Crystal & System & Theory & Remark & Mean Cl-Cu ICOHP (added Cl bonded to 2 Cu) [eV] & Mean Cl-Cu bond order ICOBI (added Cl bonded to 2 Cu) \\
\hline
initially bare Cu(110), after adsorbing 2.8 Cl per nm² & 0.72 nm² cell & r²SCAN+rVV10 & from a provisional projection & -1.86 & 0.25 \\